{"formula": "monoclinic HfO2", "case": "La at the Hf position next to Y at the Hf position, charge -1, spin 1/2, about C1 symmetry, nucleus: Hf with 7 O at 2.04 to 2.22 Å, 3.0 Å from the atom with the most spin", "xc": "HSE06 hybrid DFT", "remark": "this charge is never the stable one", "net spin on the atom (in its Voronoi cell) [electrons]": -0.005, "net d spin on the atom (in its PAW sphere) [electrons]": -0.004}
{"formula": "a-InZnO (In:Zn = 1:3)", "case": "O atom (bonded to 2 In and 1 Zn; 1.66 Å from the defect) at interstitial H (charge +1; as a hydroxyl; nearest metals Zn at 2.3 Å, Zn at 2.4 Å, In at 2.7 Å, Zn at 2.9 Å and Zn at 3.2 Å)", "xc": "r2SCAN meta-GGA", "remark": "not checked against measurements; a learned potential made the glass; includes a lasting rearrangement of the glass; without the cell's charged background, about 0.2 eV higher per unit of positive charge; with the core hole its sign may differ", "initial-state O 1s binding-energy shift (relative to its element's mean in the defect-free film) [eV]": -0.19, "initial-state O 1s binding-energy shift (relative to the same atom without the defect) [eV]": 0.13}
{"formula": "amorphous Ga-Zn oxide (Ga:Zn = 2:1)", "case": "Ga atom (neighbours O at 1.83, 1.83, 1.85 and 1.88 Å; nearest metal Ga at 2.88 Å; 1.93 Å from the defect) at an O vacancy (charge +2; the missing O was bonded to 2 Ga and 1 Zn; nearest metals Ga at 1.9 Å, Ga at 2.2 Å, Zn at 2.5 Å, Ga at 3.4 Å and Ga at 3.5 Å)", "xc": "HSE06 ΔSCF on r2SCAN geometries", "remark": "not checked against measurements; a learned potential made the glass; without the cell's charged background, about 0.2 eV higher per unit of positive charge", "core-level Ga 2p binding-energy shift (relative to its element's mean in the defect-free film) [eV]": 0.62}
{"formula": "deprotonation of aqueous [Ru(C3H4N2)2(H2O)4]³⁺ to give [Ru(C3H4N2)2(OH)(H2O)3]²⁺ and H⁺", "case": "ligand, in any protonation state: pyrazole", "xc": "ωB97M-V/C-PCM//B3LYP-D4 with no outer waters and a literature proton hydration energy", "remark": "the same calculation in ωB97M-V/SMD missed its lab check", "pKa at 25 °C": -13.6}
{"formula": "P on Si's site with added H near the interface of HfO2/SiO2 on Si(001)", "case": "2.1 Å into the Si from interface 1, the upper (001) face of Si against SiO2", "xc": "HSE06 hybrid DFT", "remark": "one site in one model; includes a wider rearrangement of the stack; not checked against measurements", "binding energy (positive if bound) relative to interstitial H 6.5 Å into the Si (Fermi level at the VBM of Si) [eV]": 0.94, "binding energy (positive if bound) relative to interstitial H 6.5 Å into the Si (Fermi level at mid-gap of Si) [eV]": 2.07, "binding energy (positive if bound) relative to interstitial H 6.5 Å into the Si (Fermi level at the CBM of Si) [eV]": 2.04}
{"formula": "AuSn", "sg": "#194", "case": "(0001) surface, NiAs-type structure, 16.8 Å slab, relaxed in the 1×1 cell, cut between atomic planes 1.40 Å apart, with Sn outermost on one side and Au on the other, on the side cut with Au outermost, for the Au atom 2.21 Å below the outermost atom", "xc": "r2SCAN meta-GGA", "remark": "the clean faces are a reconstruction, which may need heat to form", "outward displacement from the bulk site [Å]": 0.03, "lateral displacement from the bulk site [Å]": 0.00, "Bader charge [e]": -0.42, "shortest Au-Au distance [Å]": 2.834}
{"formula": "O-decorated V_N near the interface between Al2O3 and GaN(0001)", "case": "0.9 Å into the GaN from interface 2, the N face, (000-1), of GaN against Al2O3", "xc": "HISS", "remark": "one site in one model; not checked against measurements", "binding energy (positive if bound) relative to a free O atom (charge +1 before and after) [eV]": 7.86, "binding energy (positive if bound) relative to a free O atom (charge -1 before and after) [eV]": 7.09, "binding energy (positive if bound) relative to a free O atom (Fermi level at mid-gap of GaN) [eV]": 7.86, "binding energy (positive if bound) relative to a free O atom (Fermi level at the CBM of GaN) [eV]": 7.69}
{"formula": "bare monoclinic ZrO2(-111)", "case": "band of the rock of CH3 bonded to N (the highest in wavenumber of 3 such; one mode per cell) at the reacting site after the step SiMe3(NMe2) → SiMe3* + NMe2*, 1.3 nm² cell", "xc": "rev-vdW-DF2", "remark": "not checked against measurements; the product may have lower forms", "infrared intensity (per cell, field normal to the surface) [km/mol]": 4.6}
{"formula": "otherwise clean Ge(001)-2×1", "case": "reaction CH2CH(CH3)2* → H* + CH2C(CH3)2(g) (β-hydride elimination; the group's β H atom goes to a surface Ge atom that is two bonds from its site) at the two atoms of one dimer (Ge-CH2CH(CH3)2 and Ge-H), 2.56 nm² cell", "xc": "HSE06-D3(BJ)//r2SCAN+rVV10", "remark": "not checked against measurements", "reaction energy (to the separated products) [eV]": 1.96, "reaction energy (to the adsorbed products, before desorption) [eV]": 0.92, "desorption energy of the gaseous product [eV]": 1.04}
{"formula": "diamond cubic Si", "sg": "Fd-3m", "case": "Bi on Si's site next to Se on Si's site, charge 0, spin 1/2, about C3v symmetry, nucleus: Si with 4 Si at 2.36 Å, 4.45 Å from the atom with the most spin, mean of 3 alike", "xc": "PBEsol on HSE06 geometries", "remark": "probably depends on the cell's size; the isotropic part lacks core polarization", "isotropic ²⁹Si hyperfine coupling a [MHz]": -17.1, "axial ²⁹Si hyperfine coupling b (A∥ = a + 2b) [MHz]": 0.08}
{"formula": "In-Ga-Zn oxide (amorphous, 2:1:3 metal atomic ratio)", "case": "Ga atom (bonded to 5 O; 2.60 Å from the defect) at interstitial H (charge +1; as a hydroxyl; nearest metals In at 2.5 Å, In at 2.6 Å, Ga at 2.6 Å, Zn at 2.7 Å and In at 2.7 Å)", "xc": "r2SCAN meta-GGA", "remark": "such values missed their lab check; a learned potential made the glass", "quadrupole coupling C_Q of ⁷¹Ga [MHz]": -16.1, "field-gradient asymmetry η": 0.18}
{"formula": "a-SiOₓ (x = 1.5, Si44O66 model)", "case": "one NH3 molecule, at one cell's lowest site, centred 2.84 Å from the nearest atom of the undisturbed glass, closest contact H to O 2.22 Å", "xc": "rev-vdW-DF2 on r2SCAN+rVV10 geometries", "remark": "not checked against measurements; the glass is a bond-switching model", "solution energy (from the free gas, negative if bound) [eV]": -0.57}
{"formula": "zinc-blende InP", "sg": "F-43m", "case": "S on P's site next to a vacancy of In, charge 0, spin 1, about Cs symmetry", "xc": "HSE06 hybrid DFT", "remark": "such values missed their lab check; the ground state is unsure; not corrected for spin contamination; values under 150 MHz may be the supercell's", "zero-field splitting D (spin-spin part only) [MHz]": -1055, "size of the zero-field splitting E (spin-spin part only) [MHz]": 109}
{"formula": "C-substituted o-ZrO2 (Pca2₁, polar) with C on 3.12% of anion sites and compensating vacancies on 3.12% of O sites", "case": "stress-free, Zr32C2O60 cell", "xc": "DFT-LDA", "remark": "not checked against measurements", "Hill bulk modulus [GPa]": 226, "Hill shear modulus [GPa]": 96}
{"formula": "bare NiO(100)", "case": "reaction NiCl2(TMEDA)* + 2 H* (on O) → Ni vacancy holding 2 H + NiCl2(TMEDA)(g) (TMEDA = tetramethylethylenediamine) at a top Ni atom (originally bonded to 5 O), 1.38 nm² cell", "xc": "RPBE//r2SCAN+rVV10", "remark": "not checked against measurements; its electronic state is in doubt", "desorption energy of the etch product [eV]": -0.24}
{"formula": "Mo3Al", "sg": "#223", "case": "Ag at the Al position, rich limits set by the pure elements or spontaneous vacancies, ignoring other compounds", "xc": "PBEsol on r2SCAN geometries", "remark": "not checked against measurements", "solution energy (Mo-rich, Ag from bulk Ag) [eV]": 1.37, "solution energy (Al-rich, Ag from bulk Ag) [eV]": 2.32}
{"formula": "4H-SiC", "sg": "P63mc", "case": "P on C's site next to vanadium (V, which isn't a vacancy) on Si's site, 4H polytype, charge 0, spin 1, on the quasi-cubic site of C and the quasi-cubic site of Si, about C3v symmetry, nucleus: V with 4 C at 1.99 to 2.47 Å and 1 P at 2.28 Å, part of the defect and with the most spin", "xc": "DD-PBE0 on HSE06 geometries", "remark": "transition-metal guests' couplings missed their lab check; the orbital term is left out, and may be large", "isotropic ⁵¹V hyperfine coupling a [MHz]": -73.5, "axial ⁵¹V hyperfine coupling b (A∥ = a + 2b) [MHz]": 38.9}
{"formula": "β-Si3N4(0001) covered with NH2 (6.0 nm⁻²) and NH (6.0 nm⁻²)", "case": "band of the symmetric N-C stretch of CH3 bonded to N (2 modes per cell) at the reacting site before the step N-Hf(NH2)(NMe2)2* + NH3 → N-Hf(NH2)2(NMe2)* + HNMe2 (earlier: Hf(NMe2)4 binds at N-H and loses NMe2 as HNMe2, then NH3 replaces the grafted group's NMe2 with NH2, releasing HNMe2), 1.5 nm² cell", "xc": "rev-vdW-DF2", "mean length of the stretching bonds [Å]": 1.451}
{"formula": "amorphous In-Ga oxide (In:Ga = 2:1)", "case": "O atom (neighbours Ga at 1.83 Å (which has 3 O), Ga at 1.95 Å (5 O), In at 2.23 Å (6 O); 2.86 Å from the defect) at an O vacancy (charge +1; the missing O was bonded to 2 In and 1 Ga; nearest metals Ga at 1.8 Å, In at 2.1 Å, In at 2.3 Å, In at 3.2 Å and Ga at 3.3 Å)", "xc": "LAK on r2SCAN geometries", "remark": "not checked against measurements; a learned potential made the glass; the structure isn't a minimum in HSE06; it may ionize in a larger cell; this form is never the stable one in HSE06", "isotropic ¹⁷O hyperfine coupling [MHz]": -66.4, "principal ¹⁷O hyperfine value (smallest in size) [MHz]": -55.5, "principal ¹⁷O hyperfine value (middle in size) [MHz]": -55.6, "principal ¹⁷O hyperfine value (largest in size) [MHz]": -88.0}
{"formula": "Ir(MeCp)(cod) adsorbed on Ir(211) precovered with 7.7 CO per nm²", "case": "1.82 nm² cell, cod: 1,5-cyclooctadiene", "xc": "rev-vdW-DF2", "remark": "this method missed its lab check on clean surfaces", "adsorption energy (negative if bound) [eV]": -1.37}
{"formula": "gas-phase reaction SiCl3OH + H2O → SiCl2(OH)2 + HCl", "xc": "CCSD(T)//ωB97X-D3(BJ)", "remark": "the same calculation in ωB97M-V missed its lab check on activation energies; part of the path wasn't followed, so the barrier may be higher", "activation enthalpy at 298 K (from separated reactants, singlet path) [kJ/mol]": 72.2}
{"formula": "Ru", "sg": "#194", "case": "W randomly substituted for Ru, 6.2 per 100 lattice sites", "xc": "LDA on PBEsol geometries", "density of states at the Fermi level [states/(eV atom)]": 0.77}
{"formula": "a-InGaO (In:Ga = 1:2)", "case": "Ga atom (neighbours O at 1.87, 1.96, 1.97 and 2.00 Å; H at 1.70 Å; nearest metal Ga at 3.04 Å; 1.7 Å from the defect) at an O vacancy holding one H (charge -1; as H on metal; the missing O was bonded to 3 In and 1 Ga; nearest metals Ga at 1.8 Å, In at 2.2 Å, In at 2.4 Å, In at 2.7 Å and Ga at 2.8 Å)", "xc": "LAK on r2SCAN geometries", "remark": "such values missed their lab check; a learned potential made the glass; metals trap two of the electrons, and in HSE06 such forms are almost never as stable as charge +1; includes a lasting rearrangement of the glass; the sign means little, as η is near 1", "quadrupole coupling C_Q of ⁷¹Ga [MHz]": 8.1, "field-gradient asymmetry η": 0.95}
{"formula": "TiAl", "sg": "P4/mmm", "case": "interstitial Cl, most stable site, Cl next to 1 Al and 4 Ti, host Al displaced off the lattice sites", "xc": "r2SCAN meta-GGA", "remark": "run without spin, though r2SCAN would give the crystal moments", "vibrational energy ħω of Cl in the fixed host (lowest of three modes) [meV]": 43, "vibrational energy ħω of Cl in the fixed host (middle of three modes) [meV]": 43, "vibrational energy ħω of Cl in the fixed host (highest of three modes) [meV]": 49}